GGA-PBEsol gives the band of the bend of OH bonded to Si (the lower in wavenumber of 2 such; one mode per cell) at the reacting site after the step O-HfCl3* + iPrOH → O-HfCl2(OiPr)* + HCl (earlier: HfCl4 binds at O-H and loses Cl as HCl) on OH-terminated α-cristobalite SiO₂(101) with 4.9 single Si-OH groups per nm² (1.6 nm² cell) (remark: not checked against measurements; another conformer than in r2SCAN+rVV10; the product may have lower forms) an IR intensity per cell with the field normal to the surface of 82 km/mol.